Q: What does r2SCAN+rVV10 give for C diffusion along the coincidence interface of Cu(111) with two sheets of 2H-MoS2 (lattices matched 19:12 by surface cells, in-plane rotation 6.6°, MoS2 lattice strained to fit by -0.2% and -0.2%) (remark: the same calculation in r2SCAN missed its lab check; an idealized interface)?
A: The C_i migration barrier, [-101] direction is 0.97 eV and the C_i migration barrier, [1-21] direction is 0.97 eV.

Task: estimate the PBEsol result for C diffusion along the Σ11 (332)[1-10] symmetric tilt grain boundary in bcc Mo (remark: the same calculation in r2SCAN missed its lab check).
Answer: C_i migration barrier, [1-10] direction 2.25 eV and C_i migration barrier, [11-3] direction 1.27 eV

Task: estimate the PBEsol result for C diffusion along the coincidence interface between Cu (111) and Mo (110) (domain matching at 10:8 surface unit cells, 5.3° twist, Mo carrying strains of 0.3% and -1.7%) (remark: the same calculation in r2SCAN missed its lab check; an idealized interface).
Answer: C_i migration barrier, [-101] direction 1.14 eV and C_i migration barrier, [1-21] direction 1.46 eV

Task: estimate the r²SCAN result for C diffusion along the coincidence interface of Cu(111) with W(110) (matched at 10:8 surface cells, rotated by 5.3°, W strained by -0.3% and -2.3%) (remark: this method missed its lab check; an idealized interface).
Answer: C_i migration barrier, [-101] direction 1.33 eV and C_i migration barrier, [1-21] direction 1.26 eV

Q: What does PBEsol give for C diffusion along the coincidence interface of Rh(111) with bcc Ta(110) (domain matching at 6:5 surface unit cells, 19.5° twist, Ta carrying strains of -0.4% and -2.4%) (remark: the same calculation in r2SCAN missed its lab check; an idealized interface; the defect probably lies lower away from the interface)?
A: The C_i migration barrier, [-101] direction is 0.77 eV and the C_i migration barrier, [1-21] direction is 0.77 eV.